Relaxed structures from a DFT study of SiH(NMe2)3 adsorbed on bare monoclinic HfO2(001)

They can include metastable forms and reference structures, such as a clean host or a free molecule. Learned potentials proposed many of the starting structures, and made any amorphous part.

A slab (C6H19Hf32N3O64Si), relaxed in r2SCAN+rVV10 with the first 24 atoms held:
125
Lattice="10.179 0 0 0 10.3684 0 0 0 31" pbc="T T F"
O 4.043 3.686 5
O 9.132 3.686 5
O 4.043 8.87 5
O 9.132 8.87 5
O 1.29 1.035 5.263
O 6.38 1.035 5.263
O 1.29 6.219 5.263
O 6.38 6.219 5.263
Hf 2.806 4.949 5.895
Hf 7.896 4.949 5.895
Hf 2.806 10.133 5.895
Hf 7.896 10.133 5.895
Hf 0.106 2.399 6.099
Hf 5.196 2.399 6.099
Hf 0.106 7.583 6.099
Hf 5.196 7.583 6.099
O 1.55 3.67 6.667
O 6.64 3.67 6.667
O 1.55 8.854 6.667
O 6.64 8.854 6.667
O 3.633 1.3 6.998
O 8.723 1.3 6.998
O 3.633 6.484 6.998
O 8.723 6.484 6.998
O 3.922 3.965 7.601
O 9.012 3.972 7.589
O 9.016 9.143 7.598
O 3.926 9.153 7.596
O 0.875 1.605 7.989
O 5.947 1.616 8.002
O 0.876 6.786 7.98
O 5.964 6.79 7.985
Hf 2.458 2.822 8.482
Hf 7.547 2.824 8.464
Hf 2.469 7.992 8.471
Hf 7.547 8.01 8.483
Hf 4.726 0.245 8.828
Hf 9.849 0.227 8.81
Hf 4.753 5.422 8.813
Hf 9.818 5.439 8.809
O 1.219 4.189 9.282
O 6.311 4.168 9.309
O 1.247 9.365 9.283
O 6.342 9.415 9.268
O 8.294 1.32 9.692
O 3.207 6.495 9.717
O 8.293 6.524 9.727
O 3.156 1.313 9.753
O 3.559 3.835 10.234
O 8.654 3.87 10.199
O 3.616 9.05 10.211
O 8.705 9.073 10.233
O 0.477 6.214 10.626
O 5.58 6.196 10.619
O 0.438 0.979 10.665
O 5.482 0.983 10.689
Hf 7.111 4.939 11.139
Hf 2.035 4.963 11.091
Hf 2.056 10.148 11.114
Hf 7.146 10.2 11.093
Hf 9.348 2.355 11.436
Hf 4.258 2.344 11.542
Hf 4.392 7.577 11.465
Hf 9.473 7.603 11.478
O 0.776 3.609 11.928
O 0.963 8.697 11.93
O 6.069 8.719 11.886
O 5.816 3.628 11.982
O 7.735 1.413 12.214
O 2.932 6.375 12.316
O 7.985 6.446 12.343
O 2.768 1.192 12.44
O 8.216 3.915 12.903
O 3.344 8.968 12.947
O 3.135 3.836 12.974
O 8.439 9.132 13.072
O 5.344 6.678 13.234
O 0.027 1.53 13.255
O 0.202 6.665 13.264
O 5.101 1.536 13.395
Hf 6.728 2.662 13.782
Hf 1.477 2.848 13.764
Hf 1.803 7.775 13.77
Hf 6.84 7.96 13.758
Hf 4.168 5.308 13.991
Hf 9.054 5.437 14.006
Hf 4.032 0.068 14.178
Hf 9.368 0.184 14.367
O 5.641 9.311 14.551
O 5.599 4.083 14.72
O 0.348 4.167 14.67
O 0.852 9.241 14.664
O 7.8 1.363 14.851
O 2.91 6.502 14.937
O 7.901 6.702 14.97
O 2.26 1.459 15.093
H 4.621 1.957 16.229
N 3.792 10.362 16.349
N 10.132 0.806 16.398
H 5.813 0.655 16.485
H 10.04 2.924 16.495
H 2.607 3.513 16.502
Si 1.95 0.707 16.596
C 4.805 1.003 16.736
H 3.403 8.32 16.739
H 9.834 9.097 16.747
H 8.531 2.097 16.897
H 5.096 8.807 16.92
C 9.617 2.057 16.998
H 8.377 10.128 16.974
C 4.062 9.119 17.08
C 9.468 10.061 17.108
H 1.693 9.798 17.314
C 2.511 3.303 17.57
H 4.75 1.205 17.81
N 2.236 1.908 17.804
H 1.71 3.954 17.954
H 9.883 2.103 18.058
H 3.451 3.615 18.051
H 3.892 9.268 18.153
H 9.656 10.098 18.187
C 2.151 1.596 19.212
H 1.936 0.537 19.358
H 3.094 1.825 19.732
H 1.361 2.176 19.715

A slab (C6H19Hf32N3O64Si), relaxed in r2SCAN+rVV10 with the first 24 atoms held:
125
Lattice="10.179 0 0 0 10.3684 0 0 0 31" pbc="T T F"
O 4.043 3.686 5
O 9.132 3.686 5
O 4.043 8.87 5
O 9.132 8.87 5
O 1.29 1.035 5.263
O 6.38 1.035 5.263
O 1.29 6.219 5.263
O 6.38 6.219 5.263
Hf 2.806 4.949 5.895
Hf 7.896 4.949 5.895
Hf 2.806 10.133 5.895
Hf 7.896 10.133 5.895
Hf 0.106 2.399 6.099
Hf 5.196 2.399 6.099
Hf 0.106 7.583 6.099
Hf 5.196 7.583 6.099
O 1.55 3.67 6.667
O 6.64 3.67 6.667
O 1.55 8.854 6.667
O 6.64 8.854 6.667
O 3.633 1.3 6.998
O 8.723 1.3 6.998
O 3.633 6.484 6.998
O 8.723 6.484 6.998
O 3.911 3.97 7.622
O 9.007 3.969 7.594
O 3.929 9.148 7.598
O 9.012 9.148 7.592
O 0.879 1.596 7.972
O 5.967 1.601 7.979
O 0.885 6.766 7.973
O 5.964 6.784 7.986
Hf 2.451 2.815 8.491
Hf 7.54 2.827 8.475
Hf 2.466 7.99 8.469
Hf 7.547 8.008 8.477
Hf 4.751 0.241 8.816
Hf 9.831 0.245 8.799
Hf 4.743 5.434 8.826
Hf 9.822 5.432 8.814
O 1.183 4.141 9.334
O 6.291 4.162 9.319
O 1.217 9.354 9.264
O 6.342 9.387 9.295
O 3.199 1.308 9.705
O 8.298 1.337 9.716
O 3.193 6.494 9.727
O 8.299 6.53 9.722
O 8.652 3.889 10.201
O 3.59 9.035 10.212
O 8.705 9.082 10.221
O 3.535 3.828 10.285
O 0.487 1.05 10.619
O 5.577 1.039 10.644
O 0.484 6.231 10.621
O 5.561 6.208 10.637
Hf 7.099 4.943 11.139
Hf 2.009 4.95 11.136
Hf 2.036 10.14 11.073
Hf 7.164 10.18 11.122
Hf 9.414 2.406 11.444
Hf 4.316 2.322 11.521
Hf 4.337 7.563 11.488
Hf 9.447 7.59 11.461
O 5.95 8.799 11.925
O 5.838 3.623 12.003
O 0.904 8.746 11.964
O 0.726 3.725 12.078
O 3 1.017 12.307
O 7.925 1.317 12.324
O 2.896 6.346 12.35
O 7.918 6.481 12.32
O 8.196 3.936 12.878
O 3.288 8.893 13.023
O 8.342 9.145 12.964
O 3.067 3.816 13.115
O 0.164 1.576 13.198
O 0.131 6.691 13.261
O 5.28 6.695 13.261
O 5.224 1.507 13.376
Hf 6.755 2.713 13.818
Hf 1.681 7.839 13.824
Hf 6.744 8 13.776
Hf 1.351 2.999 14.014
Hf 4.093 5.333 14.035
Hf 8.933 5.509 14.013
Hf 4.033 0.085 14.097
Hf 9.261 0.246 14.127
O 2.526 1.392 14.709
O 5.654 4.137 14.704
O 0.592 9.255 14.693
O 5.618 9.312 14.68
O 0.084 4.273 14.814
O 7.903 1.445 14.942
O 2.804 6.527 14.951
O 7.803 6.785 14.986
H 0.42 1.289 15.594
H 3.923 3.342 15.943
Si 1.88 1.123 16.265
H 4.92 1.646 16.324
N 3.498 0.052 16.4
N 1.944 2.911 16.549
H 2.982 4.734 16.565
H 4.217 8.456 16.624
C 3.189 3.661 16.685
H 5.573 0.082 16.811
H 9.3 0.314 16.833
H 2.459 8.633 16.83
C 4.709 0.742 16.902
C 3.427 9.091 17.03
H 10.172 2.929 17.336
H 0.795 4.5 17.291
C 0.946 3.436 17.484
N 1.065 0.417 17.635
C 9.859 0.026 17.727
H 3.66 3.541 17.671
H 9.742 9.312 17.875
H 4.602 1.046 17.951
H 3.56 9.15 18.114
H 1.265 3.303 18.525
H 9.362 0.537 18.564
C 1.702 0.39 18.935
H 2.726 0.764 18.882
H 1.735 9.748 19.366
H 1.159 1.03 19.646

A slab (C6H19Hf32N3O64Si), relaxed in r2SCAN+rVV10 with the first 24 atoms held:
125
Lattice="10.179 0 0 0 10.3684 0 0 0 31" pbc="T T F"
O 4.043 3.686 5
O 9.132 3.686 5
O 4.043 8.87 5
O 9.132 8.87 5
O 1.29 1.035 5.263
O 6.38 1.035 5.263
O 1.29 6.219 5.263
O 6.38 6.219 5.263
Hf 2.806 4.949 5.895
Hf 7.896 4.949 5.895
Hf 2.806 10.133 5.895
Hf 7.896 10.133 5.895
Hf 0.106 2.399 6.099
Hf 5.196 2.399 6.099
Hf 0.106 7.583 6.099
Hf 5.196 7.583 6.099
O 1.55 3.67 6.667
O 6.64 3.67 6.667
O 1.55 8.854 6.667
O 6.64 8.854 6.667
O 3.633 1.3 6.998
O 8.723 1.3 6.998
O 3.633 6.484 6.998
O 8.723 6.484 6.998
O 3.931 3.958 7.582
O 9.013 3.979 7.603
O 9.011 9.145 7.602
O 3.934 9.154 7.551
O 0.873 1.585 8.002
O 5.964 1.604 7.983
O 0.873 6.773 7.991
O 5.97 6.778 7.976
Hf 2.494 7.967 8.436
Hf 2.469 2.808 8.465
Hf 7.557 2.811 8.475
Hf 7.546 8.005 8.487
Hf 4.74 0.235 8.803
Hf 9.841 0.215 8.835
Hf 4.778 5.396 8.812
Hf 9.823 5.433 8.83
O 6.324 4.141 9.324
O 1.229 4.195 9.27
O 1.199 9.277 9.323
O 6.327 9.391 9.286
O 3.143 1.276 9.733
O 8.275 1.296 9.73
O 3.227 6.477 9.691
O 8.291 6.498 9.732
O 3.62 9.029 10.073
O 3.572 3.809 10.173
O 8.674 3.831 10.221
O 8.669 9.041 10.224
O 5.509 1.03 10.645
O 5.621 6.207 10.599
O 0.407 0.941 10.693
O 0.478 6.219 10.73
Hf 2.031 4.893 11.076
Hf 7.168 4.964 11.144
Hf 2.076 10.091 11.055
Hf 7.158 10.231 11.114
Hf 4.411 7.608 11.375
Hf 4.259 2.342 11.516
Hf 9.353 2.329 11.513
Hf 9.41 7.607 11.52
O 0.796 3.515 11.872
O 5.989 8.826 11.91
O 5.74 3.749 12.013
O 0.734 8.948 12.136
O 7.694 1.434 12.325
O 2.913 6.395 12.251
O 8.011 6.437 12.342
O 2.722 1.184 12.353
O 3.276 8.974 12.622
O 3.106 3.854 12.835
O 8.18 3.991 12.912
O 8.338 9.163 12.962
O 5.294 6.782 13.207
O 5.058 1.53 13.345
O 0.006 1.484 13.388
O 0.11 6.955 13.546
Hf 6.635 2.768 13.72
Hf 2.005 7.608 13.715
Hf 1.498 2.833 13.796
Hf 6.601 8.195 13.849
Hf 4.216 5.259 13.858
Hf 9.999 9.95 13.943
Hf 3.649 0.198 14.064
Hf 8.95 5.507 14.158
O 0.427 4.3 14.507
O 1.705 9.415 14.585
O 5.549 4.139 14.716
O 5.185 9.37 14.666
O 2.971 6.366 14.907
O 7.709 6.923 14.882
O 2.65 1.693 14.962
O 7.766 2.391 15.315
H 7.317 10.152 15.318
N 9.337 9.836 15.86
C 7.922 9.807 16.165
N 8.644 4.737 16.399
H 10.126 2.532 16.471
Si 8.703 2.922 16.509
H 7.591 8.803 16.474
H 6.532 4.743 16.616
H 0.554 5.007 16.703
H 9.74 6.469 16.918
H 0.998 9.643 16.854
H 7.672 0.139 16.969
H 7.326 6.276 16.984
C 7.405 5.196 17.085
C 9.79 5.386 17.087
C 10.111 9.637 17.072
H 6.114 2.214 17.359
H 9.854 8.682 17.556
H 9.896 0.064 17.798
N 8.1 2.373 18.01
H 7.445 4.922 18.144
H 9.734 5.224 18.17
C 6.689 2.187 18.285
H 6.516 1.216 18.766
H 9.983 2.43 18.929
H 6.295 2.964 18.954
C 8.929 2.333 19.196
H 8.803 1.379 19.726
H 8.68 3.137 19.903
